| crystal | case | functional | remark | E_ads of the molecule (negative = bound) [eV] |
|---|---|---|---|---|
| amorphous SiO2 with 4.1×10¹⁴ OH/cm² | (ethylcyclopentadienyl)(pyrrolyl)ruthenium adsorbed on a full inhibitor layer of acetic acid (bound by AcOH + OH* → C2H3O2* + H2O; 3.4 per nm²), 1.45 nm² supercell | HSE06-D3(BJ)//r2SCAN+rVV10 | not checked against measurements; one patch of a glass that a learned potential made; the slab has a lower form | -0.76 |